Calculated properties

r²SCAN+rVV10 run on zinc-blende InP (space group F-43m), temperature: 300, grain: 20 finished: κph ∥ c (300 K, BTE, r2SCAN) = 70.12 W/(m·K) [experimental value: thermal conductivity 0.68 W/(cm K) (300 K, n-type)]
r2SCAN meta-GGA run on rhombohedral CdInSbTe (space group R3m), temperature: 300 finished: κph ∥ c (300 K, BTE, r2SCAN) = 5.87 W/(m·K)